## Co4Ga3Al in P4/mmm, (001) surface, ending in half a plane of Ga over Co, Ga, Co and Al
r2SCAN meta-GGA results
tensile surface stress averaged over directions: 2.1 N/m

## C15 HfZn2 in Fd-3m, (110) surface, ending in half a plane of Zn over HfZn
r2SCAN meta-GGA results
tensile surface stress averaged over directions: 1.4 N/m

## K2Y4Cu4Se9 in C2/m, (001) surface, ending in Cu over Se
r2SCAN meta-GGA results
tensile surface stress averaged over directions: 1.0 N/m

## MgRu2Ga2 in P4/mbm, (100) surface, ending in half a plane of Mg over Ga
r2SCAN meta-GGA results
tensile surface stress averaged over directions: 1.5 N/m

## Ta₄FeP in #124, (001) surface, terminated by half a plane of FeP, with 4 Ta beneath
r2SCAN meta-GGA results
tensile surface stress averaged over directions: 3.1 N/m

## CaN₂ in #139, (001) surface, N-terminated, with Ca beneath
r2SCAN meta-GGA results
tensile surface stress averaged over directions: 1.4 N/m

## beta-LaS₂, (100) surface, S-terminated, with LaS beneath
r2SCAN meta-GGA results
tensile surface stress averaged over directions: -0.2 N/m

## ScCu₂ in #139, (110) surface, ScCu₂-terminated, with ScCu₂ beneath
r2SCAN meta-GGA results
tensile surface stress averaged over directions: 2.0 N/m

## beta-ZrSi in #63, (010) surface, Zr-terminated, with Si beneath
r2SCAN meta-GGA results
tensile surface stress averaged over directions: -0.2 N/m

## Gd₃MnI₃ in #11, (001) surface, I-terminated, with I and Gd beneath
r²SCAN+rVV10 results
tensile surface stress averaged over directions: 0.1 N/m

## HfTaN in #129, (101) surface, Hf-terminated, with Ta beneath
r2SCAN meta-GGA results
tensile surface stress averaged over directions: 3.0 N/m

## MoNiP₈ in #163, (101̄0) surface, MoP₄-terminated, with 2 P beneath
r2SCAN meta-GGA results
tensile surface stress averaged over directions: 0.8 N/m

## Hf₅AlSn₂ in #140, (100) surface, Hf-terminated, with Sn beneath
r2SCAN meta-GGA results
tensile surface stress averaged over directions: 1.7 N/m

## TiTa₂O₆ in #136, (001) surface, terminated by half a plane of TiO₂, with TaO₂ beneath
r2SCAN meta-GGA results
tensile surface stress averaged over directions: 2.2 N/m

## DySb in Fm-3m, (110) surface, ending in DySb over DySb
r²SCAN+rVV10 results
tensile surface stress averaged over directions: 1.2 N/m

## BaRu₂P₂ in #139, (103) surface, Ru-terminated, with BaP₂ beneath
r2SCAN meta-GGA results
tensile surface stress averaged over directions: 1.0 N/m